First-principles data

- Cu2MoO5 in C2/m: DFT-r2SCAN maximum local magnetic moment 0.63 μB, magnetisation μ0M 0.00 T, energy of the lowest non-ferromagnetic order relative to the ferromagnetic state -13 meV per magnetic atom
- bilayer with ZrS3 on top of ZrS2: r2SCAN+rVV10 with HSE06 band edges (remark: this method failed a lab check: barrier for holes) barrier height for holes going from the bottom layer to the top layer -0.346 eV
- Fm-3m Ag (111)/Fm-3m Xe (111) stack: r2SCAN+rVV10 (remark: this method failed a lab check: work of separation) work of separation W_sep 0.231 J m⁻²
- P2_1/m MoTe2 (001)/P4_2/nmc ZrO2 (101): r2SCAN+rVV10 with HSE06 band edges (remark: this method failed a lab check: a barrier's change between two metals on one substrate) barrier height ΦBn 2.66 eV, barrier height ΦBp 3.03 eV
- F-43m GaP (100)/Cmcm InPO4 (011) stack: r2SCAN+rVV10 with HSE06 band edges barrier height for holes going from the film to the substrate 2.66 eV, barrier height for electrons going from the substrate to the film 0.345 eV
- R-3c RhF3 (01-12)/Pnna SnWO4 (010) stack: r2SCAN+rVV10 work of separation W_sep 1.41 J m⁻², shortest interatomic distance across the interface 2.16 Å, interface dipole potential 3.19 eV
- P4/mmm K2PdCl4 (001)/P4_12_12 SiO2 (001) stack: r2SCAN+rVV10 work of separation W_sep 0.930 J m⁻², shortest interatomic distance across the interface 2.12 Å, interface dipole potential -4.77 eV
- Hf3AlC2 MAX phase: DFT-r2SCAN ΔEf -0.90 eV per atom
- I4/mmm Gd2BiO2 (001)/Fm-3m LiF (100) stack: r2SCAN+rVV10 (remark: this method failed a lab check: work of separation) work of separation W_sep 0.222 J m⁻²
- Fm-3m Cu (100)/R3c LiNbO3 (11-20) stack, fit 2: r2SCAN+rVV10 shortest interatomic distance across the interface 1.94 Å, interface dipole potential -0.213 eV
- P-6m2 TaN (11-20)/P6_3/mmc Ti3Al (0001) stack: r2SCAN+rVV10 work of separation W_sep 4.83 J m⁻², shortest interatomic distance across the interface 2.21 Å, contact potential difference V_CPD 0.280 eV
- F-43m ScPtSb (100)/Pm-3m SrTiO3 (100) stack, fit 2: r2SCAN+rVV10 with HSE06 band edges barrier height for holes going from the film to the substrate 3.64 eV, barrier height for electrons going from the substrate to the film 1.08 eV
- P-6m2 WN(10-10) on P63/mmc InSe(0001): r2SCAN+rVV10 (remark: this method failed a lab check: work of separation) work of separation W_sep 0.336 J m⁻²
- MoNb on amorphous HfSiO4: DFT-r2SCAN (remark: a learned potential made the glass; this method failed a lab check: effective work function on HfO₂) effective work function 4.02 eV
- Au (111) on an orthorhombic perovskite-structured SrHfO3 (001) substrate: r2SCAN+rVV10 interlayer distance at the interface 2.22 Å
- Pnna GeAsSe (001)/Fm-3m PbSe (100) stack: r2SCAN+rVV10 with HSE06 band edges barrier height for holes going from the film to the substrate -1.32 eV, barrier height for electrons going from the substrate to the film 0.649 eV